DFT results

* HfN3Ti2 (P-3m1): PET-OMAD-S (machine-learned potential) elastic constant C44 192.2 GPa, Poisson's ratio (Hill average) 0.247, longitudinal speed of sound in a polycrystal 7.262 km/s, transverse speed of sound in a polycrystal 4.207 km/s, elastic Debye temperature 644.7 K
* defect chalcopyrite CdIn2Se4 (I-4): r2SCAN elastic constant C44 23.01 GPa
* BiNi2SbY2 (R3m): PET-OMat-S (machine-learned potential) elastic constant C44 60.32 GPa
* Hf3Fe3PbGe2 (P-62m): SevenNet-0 (machine-learned potential) elastic constant C44 49.80 GPa, highest zone-centre vibration of the computed cell 235.5 cm⁻¹, Poisson's ratio (Hill average) 0.332, longitudinal speed of sound in a polycrystal 3.625 km/s, transverse speed of sound in a polycrystal 1.820 km/s, elastic Debye temperature 238.5 K
* B8N4AsP3 (R3m): SevenNet-0 (machine-learned potential) elastic constant C44 88.77 GPa, highest zone-centre vibration of the computed cell 1030 cm⁻¹, energy of mixing from B2NP and B2NAs in the R3m structure 1.906 meV/atom
* Au2GeSc2Sn (P-4m2): PET-OMat-S (machine-learned potential) elastic constant C44 51.86 GPa, Poisson's ratio (Hill average) 0.310
* Cs2FH (R-3m): SevenNet-0+D3(BJ) (machine-learned potential) elastic constant C44 9.77 GPa, Poisson's ratio (Hill average) 0.205, longitudinal speed of sound in a polycrystal 2.496 km/s, transverse speed of sound in a polycrystal 1.521 km/s, elastic Debye temperature 160.0 K
* Al3NiRu (I4mm): SevenNet-l3i5 (machine-learned potential) elastic constant C44 45.33 GPa
* Fe2MnNi9 (P-3m1): MACE-MPA-0 (machine-learned potential) elastic constant C44 88.22 GPa, Poisson's ratio (Hill average) 0.289, longitudinal speed of sound in a polycrystal 6.306 km/s, transverse speed of sound in a polycrystal 3.436 km/s, elastic Debye temperature 509.2 K
* AsGa3PSb (P3m1): PBE (remark: doubtful) elastic constant C44 32.93 GPa, Poisson's ratio (Hill average) 0.271, Vickers hardness (empirical estimate) 4.684 GPa, longitudinal speed of sound in a polycrystal 4.494 km/s, transverse speed of sound in a polycrystal 2.520 km/s, elastic Debye temperature 286.5 K
* PbSiGe2 (I-42d): PET-OMAD-S (machine-learned potential) elastic constant C44 34.33 GPa, highest zone-centre vibration of the computed cell 370.3 cm⁻¹, Poisson's ratio (Hill average) 0.290, longitudinal speed of sound in a polycrystal 3.853 km/s, transverse speed of sound in a polycrystal 2.096 km/s, elastic Debye temperature 235.6 K
* ordered In0.5Ga0.5Se (R3m): PET-OMat-S+D3(BJ) (machine-learned potential) elastic constant C44 10.63 GPa, Poisson's ratio (Hill average) 0.259